{"formula": "Sr3Ag4Si2", "sg": "C2/m, monoclinic", "xc": "PET-MAD-S 1.6 (machine-learned potential)", "VRH shear modulus G [GPa]": 23.77, "polycrystalline Young's modulus (Hill) [GPa]": 61.45, "ν_H": 0.293, "v_L (polycrystal) [km s⁻¹]": 3.883, "polycrystalline shear wave velocity [km s⁻¹]": 2.103, "elastic Debye temperature θ_D [K]": 236.6}